First-principles data

Compound	Symmetry	System	Functional	Remark	Result
cubic C	Fd-3m	tin-vacancy complex, charge -1, spin 1/2, about C2h symmetry, nucleus: C with 4 C at 1.54 to 1.55 Å, 2.41 Å from the atom with the most spin, mean of 4 alike	r2SCAN on HSE06 geometries	in a test radical the isotropic part was over 25% off the all-electron value	A_iso(¹³C) 11.8 MHz; b(¹³C) (where A∥ = a + 2b) 1.89 MHz
4H-SiC	-	defect pair of beryllium on the silicon site and a fluorine interstitial, 4H polytype, charge 0, spin 1/2, on the hexagonal site of Si, about Cs symmetry, nucleus: C with 4 Si at 1.88 to 1.89 Å, 2.84 Å from the atom with the most spin	DD-PBE0 on HSE06 geometries	-	A_iso(¹³C) 21.3 MHz; b(¹³C) (where A∥ = a + 2b) 6.12 MHz; spin density integrated over the atom's Voronoi cell 0.057 electrons